Simulation summary

## low-density a-InGaZnO4 (ρ = 5.24 g/cm³), O atom (bonded to 1 In, 1 Ga and 1 Zn; 3.63 Å from the defect) at an O vacancy (charge +2; the missing O was bonded to 1 Ga and 3 Zn; nearest metals Zn at 1.8 Å, Ga at 2.0 Å, Zn at 2.8 Å, Zn at 2.8 Å and In at 3.5 Å)
r2SCAN results
remark: not checked against measurements; a learned potential made the glass; includes a lasting rearrangement of the glass; without the cell's charged background, about 0.2 eV higher per unit of positive charge; with the core hole its sign may differ
initial-state O 1s binding-energy shift (relative to its element's mean in the defect-free film): -0.35 eV
initial-state O 1s binding-energy shift (relative to the same atom without the defect): 0.02 eV

## non-crystalline In–Ga–Zn oxide with [In]:[Ga]:[Zn] = 2:1:2, O atom (neighbours Zn at 1.96 Å (which has 4 O), In at 2.15 Å (5 O), In at 2.16 Å (6 O), In at 2.25 Å (6 O)), no defects, quench #4
r2SCAN results
remark: not checked against measurements; a learned potential made the glass
initial-state O 1s binding-energy shift (relative to its element's mean in the defect-free film): 0.03 eV

## amorphous In-Zn oxide (In:Zn = 1:1), O atom (bonded to 2 In and 1 Zn; 3.23 Å from the defect) at interstitial H (charge -1; as a hydroxyl; nearest metals In at 2.6 Å, In at 2.7 Å, In at 2.7 Å, Zn at 2.9 Å and Zn at 3.1 Å)
r2SCAN results
remark: not checked against measurements; a learned potential made the glass; metals trap two of the electrons, and in HSE06 such forms are almost never as stable as charge +1; includes a lasting rearrangement of the glass; without the cell's charged background, about 0.2 eV higher per unit of positive charge; with the core hole its sign may differ
initial-state O 1s binding-energy shift (relative to its element's mean in the defect-free film): -0.30 eV
initial-state O 1s binding-energy shift (relative to the same atom without the defect): 0.05 eV

## non-crystalline In–Ga–Zn oxide with [In]:[Ga]:[Zn] = 4:2:3, O atom (bonded to 1 In, 1 Ga and 1 Zn; 2.50 Å from the defect) at an O vacancy holding two H (charge 0; as two H on metals; the missing O was bonded to 3 In; nearest metals In at 2.0 Å, In at 2.2 Å, In at 2.3 Å, Ga at 3.0 Å and Zn at 3.1 Å)
r2SCAN results
remark: not checked against measurements; a learned potential made the glass; with the core hole its sign may differ
initial-state O 1s binding-energy shift (relative to its element's mean in the defect-free film): -0.17 eV
initial-state O 1s binding-energy shift (relative to the same atom without the defect): -0.10 eV